gaseous GaCl2(dmp)⁻, doublet, rearranged, anion of: dichloro(3-dimethylaminopropyl)gallium / ωB97X-D3(BJ) / Hirshfeld charge of the gallium atom: 0.12 e / per-atom Cl Hirshfeld charge: -0.39 e / Hirshfeld ρ_s(Ga): 0.70 / Hirshfeld N_α − N_β for each Cl atom: 0.07
Ru(CH3C(CH)C(CH2)CH3) surface species on the (0001) facet of Ru / r²SCAN+rVV10//rev-vdW-DF2 (remark: the same calculation in rev-vdW-DF2 missed its lab check) / formation energy E_f with respect to solid ruthenium and gaseous CH4 and H2: 5.58 eV
interstitial N at the coincidence interface of B20 CoSi(001) with bcc Ta(110), one solute atom per 1.15 nm², matched at 6:15 surface cells, rotated by 1°, Ta strained by 2.7% and -3.2% / RPBE (remark: the same calculation in r2SCAN missed its lab check; an idealized interface, with no sites tried inside the Ta; the interface was relaxed in a higher electronic state; the host has moments that may be an artifact; the conductor would break within itself first) / change in ideal work of separation per segregant atom, Rice-Wang thermodynamic model, segregant on the Ta fracture surface (negative if embrittling): -0.97 eV
AlAs, As antisite on the Al site (AsAl), in its lowest form at each charge / DD-r²SCAN (remark: not checked against measurements) / diagonal component of the isotropic elastic dipole tensor, P_11 = P_22 = P_33 (charge state 0, positive for lattice expansion): 4.3 eV
non-crystalline Ga-Zn oxide of metal composition Ga:Zn = 1:1, Zn atom (neighbours O at 1.84, 1.91 and 2.05 Å; nearest metal Zn at 2.87 Å; 2.02 Å from the defect) at an O vacancy (charge +1; the missing O was bonded to 2 Ga and 2 Zn; nearest metals Ga at 1.7 Å, Zn at 2.0 Å, Ga at 2.5 Å, Zn at 2.7 Å and Zn at 2.9 Å) / DFT-r2SCAN (remark: not checked against measurements; a learned potential made the glass; the isotropic part lacks core polarization; this form is never the stable one in HSE06) / isotropic part of the ⁶⁷Zn hyperfine interaction: 57.8 MHz / smallest-magnitude principal value of the ⁶⁷Zn hyperfine tensor: 49.9 MHz / zinc-67 principal hyperfine parameter A of intermediate magnitude: 52.3 MHz / principal ⁶⁷Zn hyperfine coupling constant of largest magnitude: 71.2 MHz
α-quartz O2Si, C–vacancy complex (CSi–VO), charge -2, C1 symmetry, local vibrational mode: the only one, mostly of atoms other than the defect's C, in a phonon gap / DFT-r2SCAN (remark: the structure may be metastable in r2SCAN) / squared amplitude of the normalised mass-weighted eigenvector on one O atom at a distance of 1.44 Å from the defect C: 0.54 / squared amplitude of the normalized mass-weighted eigenvector on a Si atom close to the defect: 0.29 / fraction of the mode's kinetic energy localized on the defect's C atom: 0.08
tetragonal Cu2Si2Sr (I4/mmm), r2SCAN structure / r²SCAN + Boltzmann transport with a constant mean free path (remark: not checked against measurements) / transverse orbital magnetoresistance ratio averaged over three axes for field times mean free path of 100 T nm: 0.47 % / transverse orbital magnetoresistance ratio averaged over three axes for field times mean free path of 1000 T nm: 19 % / orbital Δρ/ρ (B ∥ I, three-axis average, Bℓ = 100 T nm): 0.18 % / orbital Δρ/ρ (B ∥ I, three-axis average, Bℓ = 1000 T nm): 8.2 %
non-crystalline Ga-Zn oxide of metal composition Ga:Zn = 2:1, O atom (bonded to 2 Ga and 1 Zn; 2.49 Å from the defect) at an O vacancy holding two H (charge 0; as two H on metals; the missing O was bonded to 3 Ga; nearest metals Ga at 1.9 Å, Ga at 2.0 Å, Ga at 2.4 Å, Ga at 3.3 Å and Ga at 3.4 Å) / DFT-r2SCAN (remark: such values missed their lab check; a learned potential made the glass) / ¹⁷O C_Q: 5.78 MHz / asymmetry parameter of the nuclear quadrupole interaction: 0.52
cubic Ir (Fm-3m), in biaxial tension in (111), equal strains in the plane, free along its normal / DFT-r2SCAN (remark: past the first instability in r2SCAN) / separation r(Ir–Ir) of the neighboring atoms pulled apart most when biaxially strained by 8%: 2.935 Å / separation r(Ir–Ir) of the neighboring atoms pulled apart most when biaxially strained by 10%: 2.990 Å / separation r(Ir–Ir) of the neighboring atoms pulled apart most when biaxially strained by 12%: 3.044 Å / separation r(Ir–Ir) of the neighboring atoms pulled apart most when biaxially strained by 13%: 3.072 Å / separation r(Ir–Ir) of the neighboring atoms pulled apart most when biaxially strained by 14%: 3.098 Å / separation r(Ir–Ir) of the neighboring atoms pulled apart most when biaxially strained by 16%: 3.153 Å
isolated system of one neutral beryllium atom and one neutral palladium atom, lowest electronic state found, relative to the separate atoms / scalar-relativistic LDA (remark: not checked against measurements) / interaction energy at a separation of 0.9 Å: 46.69 eV / interaction energy at a separation of 1 Å: 26.55 eV / interaction energy at a separation of 1.1 Å: 14.55 eV / interaction energy at a separation of 1.2 Å: 7.307 eV / interaction energy at a separation of 1.3 Å: 2.873 eV / interaction energy at a separation of 1.4 Å: 0.131 eV
bond scission in SiH2N(CH3)2* yielding SiHN(CH3)2* + H* on Si-terminated TiSi(210) (axes chosen so that b < c < a) / harmonic transition-state theory on rev-vdW-DF2 (remark: this method missed its lab check on barriers) / base-10 logarithm of the forward reaction rate constant in s⁻¹ at 200 °C: 10.6 / base-10 logarithm of the forward reaction rate constant in s⁻¹ at 300 °C: 11.1 / base-10 logarithm of the forward reaction rate constant in s⁻¹ at 400 °C: 11.4 / log₁₀(k_−1/s⁻¹), reverse step, per site with θ = 1 for each reacting adsorbate, T = 300 °C: 11.4
hydrogen-covered (000-1) face of 4H-SiC with bilayer-high surface steps, reaction AlCH3(g) + H* → AlH(CH3)* (insertion in a surface bond) at a surface Si atom at a step's edge, 2.62 nm² cell / RPBE//r²SCAN+rVV10 (remark: not checked against measurements) / E_ads before reaction (negative = bound): 0.03 eV / reaction energy relative to the separated reactants: -0.56 eV
gaseous TaCl2I, name: dichloroiodotantalum / ωB97X-D3(BJ) (remark: a ground state's spin is unsure) / distance from central Ta to ligand Cl: 2.272 Å / d(Ta–I): 2.616 Å / Cl–Ta–Cl angle: 131 ° / θ(Cl–Ta–I): 115 °
F-43m InP containing 7.3×10²⁰ cm⁻³ of Ge_P defects (3.7% of P sites), periodic array of neutral dopants, at the undoped r2SCAN+rVV10 lattice, no spin-orbit coupling / TASK on r²SCAN geometries (remark: the same calculation in HSE06 missed its lab check) / calculated band gap change of the undoped host at the same hole concentration in a jellium background: 0.017 eV / blue shift of the absorption edge of the undoped host at the same hole concentration in jellium: 0.385 eV / m*_opt (undoped host + jellium, same hole concentration): 0.503 m_0 / unscreened plasma frequency ħω_p (undoped host, same hole density, compensating jellium): 1.41 eV
isolated system of one neutral germanium atom and one neutral cesium atom, lowest electronic state found, spin-unrestricted / scalar-relativistic MP2 (remark: unlike r2SCAN's) / difference between the numbers of majority- and minority-spin electrons at 2.4 Å: 3
the gas-phase insertion CuCl + SiCl2 → Cu(SiCl3) / r²SCAN-D4//ωB97X-D3(BJ) (remark: the same calculation in ωB97M-V missed its lab check on transition metals' reaction enthalpies) / ΔH of reaction at 298 K: -206.6 kJ/mol
otherwise H-terminated Si(001)-(2×1), reaction Cl* + H* → HCl(g) (recombinative desorption) at neighbouring atoms of two dimers in one row (Si-Cl and Si-H), 2.36 nm² cell / RPBE//r²SCAN+rVV10 (remark: not checked against measurements) / ΔE_rxn (separated products): 2.75 eV
AlN, migration of the C interstitial, path: the lowest for long-range travel within one plane, charge +2 / DFT-r2SCAN (remark: a rival form or path lies close; not checked against measurements) / ΔP_min, lowest principal value of the transition-state elastic dipole tensor less the orientational average of the ground-state one (P > 0 for expansion): -14.3 eV / middle eigenvalue of ΔP = P_saddle − ⟨P_ground state⟩, with ⟨ ⟩ the average over orientations (positive for lattice expansion): -2.2 eV / largest principal value of the saddle-point elastic dipole tensor relative to the orientationally averaged ground-state dipole tensor (positive for lattice expansion): 0.3 eV
the gas-phase dissociative electron attachment e⁻ + CF2ClCF2Cl → CF2ClCF2⁻ (as loosely held pieces) + Cl, parent molecule: 1,2-dichlorotetrafluoroethane / B2GP-PLYP-D3(BJ)//ωB97X-D3(BJ) (remark: not checked against measurements) / minimum energy thermochemically required for the reaction at 0 K: 1.02 eV
beta-Si3N4 (P63/m), Be on Si's site / DD-RSH-CAM / acceptor level (0/1-) above E_v: 1.42 eV / acceptor level (0/1-) below E_c: 5.46 eV / double acceptor level (1-/2-) above E_v: 2.33 eV / double acceptor level (1-/2-) below E_c: 4.56 eV
AsH3 on TiN(111) covered by a full layer of O at the positions the next N atoms would take, coverage 1.08 per nm², intact / r²SCAN+rVV10 (remark: an idealized termination) / energy cost of deforming the surface to its adsorbed geometry: 0.00 eV / energy cost of distorting the adsorbate from its free geometry to its adsorbed geometry: 0.00 eV / adsorbate-surface interaction energy E_int at the adsorbed geometry: -0.21 eV / change in nonlocal dispersion energy on adsorption: -0.15 eV / adsorption ΔZPE: 0.02 eV / maximum harmonic frequency of the adsorbate: 2197 cm^-1
C adlayer on γ-TiAl (110), Al termination, 1.37 nm² cell / RPBE//rev-vdW-DF2 (remark: not checked against measurements; the surface itself rearranges; at best metastable in rev-vdW-DF2; lies above a mixture of thinner and denser layers in rev-vdW-DF2) / E_f per adsorbate at 8.8 nm⁻² (average, referenced to CH4(g) and H2(g)): 1.77 eV
gas-phase reaction Hf(NEtMe)(OMe)3 → Hf(NHMe)(OMe)3 + C2H4 / transition-state theory on ωB97M-V//PBE0-D3(BJ) (remark: not checked against measurements) / log10 of the high-pressure-limit rate constant in s⁻¹ at 200 °C: -18.3 / log10 of the high-pressure-limit rate constant in s⁻¹ at 300 °C: -12.8 / log10 of the high-pressure-limit rate constant in s⁻¹ at 400 °C: -9.0
wurtzite CdSe, Si interstitial (Si_i) / DD-RSH-CAM / nearest-neighbor Si-Se distance (charge state +2): 2.53 Å / nearest-neighbor Si-Se distance (charge state 0): 2.36 Å
gas-phase reaction RuO → Ru + O / a collision-limit estimate on r²SCAN-D4//PBE0-D3(BJ) (remark: not checked against measurements; spin-orbit coupling is treated only roughly) / log10 of an upper bound on the high-pressure rate constant in s⁻¹ at 200 °C: -39.9 / log10 of an upper bound on the high-pressure rate constant in s⁻¹ at 300 °C: -30.2 / log10 of an upper bound on the high-pressure rate constant in s⁻¹ at 400 °C: -23.3
In-Ga-Zn oxide (amorphous, 3:2:1 metal atomic ratio), Ga atom (bonded to 5 O; 3.93 Å from the defect) at an O vacancy (charge +2; the missing O was bonded to 4 In; nearest metals In at 2.4 Å, In at 2.6 Å, In at 2.6 Å, In at 2.7 Å and Ga at 3.8 Å) / LAK on r²SCAN geometries (remark: such values missed their lab check; a learned potential made the glass) / NQCC C_Q for Ga-71: -6.4 MHz
InAs (F-43m), in tension along [100], other stresses relaxed / RPBE / σ_true at 30% tensile strain: 11.6 GPa / σ_true at 32.5% tensile strain: 11.7 GPa / σ_true at 35% tensile strain: 11.5 GPa / σ_true at 37.5% tensile strain: 11.0 GPa
cubic Al (Fm-3m), Ru–Ru solute pair (both atoms on Al lattice sites), 108-site supercell / DFT-r2SCAN (remark: not checked against measurements; the interaction reaches far, so further shells and periodic images may matter; may not be converged with the k-mesh; only an order of magnitude, with no vibrational entropy) / log10 of the equilibrium association constant K = [XY]/([X][Y]) in dilute solution at 100 °C (pair and free-solute concentrations per host atom): 2.3 / log10 of the equilibrium association constant K = [XY]/([X][Y]) in dilute solution at 400 °C (pair and free-solute concentrations per host atom): 1.9
surface reaction (CH3)3CNH_ads → (CH3)3CN_ads + H_ads on single-crystal W(110) / harmonic transition-state theory on RPBE//rev-vdW-DF2 / base-10 logarithm of the forward reaction rate constant in s⁻¹ at 200 °C: 11.3 / base-10 logarithm of the forward reaction rate constant in s⁻¹ at 300 °C: 11.7 / base-10 logarithm of the forward reaction rate constant in s⁻¹ at 400 °C: 11.9 / log₁₀(k_−1/s⁻¹), reverse step, per site with θ = 1 for each reacting adsorbate, T = 300 °C: 0.4
wurtzite AlN containing 16.7 at.% boron relative to total cations, (0001) film at -3% biaxial strain, one quasi-random Al40B8N48 cell, uniform polarization reversal through the layered hexagonal structure / HSE06 on r²SCAN+rVV10 geometries / calculated energy band gap (at the transition state): 4.37 eV
Ti diffusing along a symmetric Σ5 (310)[001] tilt boundary in BCC molybdenum / DFT-r2SCAN (remark: this method missed its lab check) / Ti_Mo–V_Mo pair migration barrier along [001]: 1.71 eV / Ti_Mo–V_Mo pair migration barrier along [1-30]: 1.72 eV / migration energy of the Ti interstitial or interstitialcy along [001]: 0.86 eV / migration energy of the Ti interstitial or interstitialcy along [1-30]: 1.23 eV
bare Co(0001) surface, reaction CoCp2 → C10H9Co* + H* (by C-H scission; CoCp2 = bis(cyclopentadienyl)cobalt) at a full inhibitor layer of (dimethylamino)trimethylsilane (bound by SiMe3(NMe2) → SiC5H14N* + ½ H2; 2.0 per nm²), less one molecule per cell,, 1.47 nm² cell, gas at 10 Pa / transition-state theory on optB88-vdW//r²SCAN+rVV10 (remark: not checked against measurements; assumes that the H is carried off; its electronic state is in doubt; with estimated vibrations) / log10 of the net rate per site in s⁻¹ at 150 °C, ignoring competing reactions: 4.3 / log10 of the net rate per site in s⁻¹ at 250 °C, ignoring competing reactions: 4.2 / log10 of the net rate per site in s⁻¹ at 350 °C, ignoring competing reactions: 4.2